First-principles data

PBEsol+DMFT predicts that Mn3AsCl2Br [Pm] ((010) in-plane biaxial strain of -0.5%) has a largest lasting moment of a d shell in the paramagnet of 4.830 μB and a largest instantaneous moment of a d shell of 4.847 μB.
PBEsol+DMFT predicts that FeNiSe2 [Pnnm] has a largest lasting moment of a d shell in the paramagnet of 1.677 μB, a largest instantaneous moment of a d shell of 2.274 μB and a mass enhancement of the quasiparticles of 2.756.